First-principles data

[HSE06-D3(BJ)//r²SCAN+rVV10] dimerized Si(100)-(2×1) with one terminal Si-H bond per dimer atom, etch step (*Si)2(*SiH)SiH + HCl(g) → (*Si)(*SiH)SiHCl + *SiH (HCl breaking the Si-Si back bond; biaxially strained by -2%), 1.14 nm² cell (remark: not checked against measurements): reactant adsorption energy (negative if bound) = -0.21 eV, reaction energy ΔEr (product relative to isolated reactants) = -0.11 eV
[HSE06-D3(BJ)//r²SCAN+rVV10 with a ωB97M-V cluster correction] single-silanol-terminated (101) surface of α-cristobalite SiO2 with a hydroxyl density of 4.9 nm⁻², etch step (*O)3GeF + HF(g) → (*O)2GeF2 + *OH (HF breaking the Ge-O back bond; Ge in place of the reacting Si atom), 1.63 nm² cell (remark: not checked against measurements): reactant adsorption energy (negative if bound) = -0.62 eV, reaction energy ΔEr (product relative to isolated reactants) = -0.19 eV